Calculated properties

N_O with added H near the a-SiO₂/a-InGaZnO₄ interface (1.3 Å into the amorphous InGaZnO4 from interface 1) was studied in DFT-r2SCAN (remark: one site in one model; shallow levels aren't counted; the passivant doesn't stay bonded at the defect; includes a wider rearrangement of the stack; a more oxidized form may be more stable), where its energetically favored charge state with the Fermi level at the top of the valence band of amorphous InGaZnO₄ equals 6 e and its stable defect charge for the Fermi level at the bottom of the conduction band of amorphous InGaZnO₄ equals 0.00 e.